Computed values

DFT-HSE06 run on Nb5CrW4 [Cm] (remark: doubtful: it includes the strain energy of another functional's geometry) finished: excess enthalpy over a mechanical mixture of C2/m Cr3W2 and C2/m Nb3W2 = 1.399 meV per atom